Calculated properties

Crystal, Space group, System, experiment, Method, Remark, Calculated bandgap [eV]
cubic RbCdCl3, Pm-3m, -, -, GW (G0W0@PBE), -, 3.50
HfO2 (hafnium oxide), Pbca, +2.4% biaxial strain parallel to (001), unstrained HfO2 (phase not stated): band gap 6.0 eV, HSE06@PBE, -, 5.79
Sc2ZrN2S2, P-6m2, at the lattice parameters of In2ZrN2S2, -, HSEsol, -, 1.52
AgAlAs2P2, C2, under 1.5 GPa pressure, -, HSE06@PBE, -, 1.61
ordered Ge0.5Si0.5O2, Pc, -, -, HSE06@PBE, -, 6.11
wurtzite BeO, P63mc, -, band gap 10.6 eV, PBE+D3, -, 7.50
YScInN3, C2/m, -, -, PBEsol, -, 0.85
FeSe (iron selenide), -, sheet, -, r2SCAN, doubtful, 0.00
ScGa2AlO6, R3, on the lattice of ScIn2AlO6, -, BLYP, -, 2.29
rock-salt SrO, Fm-3m, -, band gap 5.8 eV, PBEsol, -, 3.22
Sr2TiPbO6, P4/mmm, at 5 GPa, -, PBEsol, -, 1.61
Sn5Sb (tin antimonide), Cm, sheared by +1.12% between the [010] and [100] axes, -, PBE, -, 0.00
h-BN, P63/mmc, -1.6% uniaxial strain along [1-100], "unstrained BN (hexagonal, P63/mmc): band gap 6.4 eV (approximate)", non-SCC DFTB+LJ (tight binding), "doubtful: the k-points may have missed a band edge, or a crossing of bands", 3.41
PbMgS2 (lead magnesium sulfide), R3m, under 8 GPa pressure, -, HSE06@PBE, -, 1.27
cubic CsPbF3, Pm-3m, +1% strain applied along the [001] axis, -, PBEsol, -, 2.50
Li2TaNbO6, C2, -, -, PBEsol, -, 3.76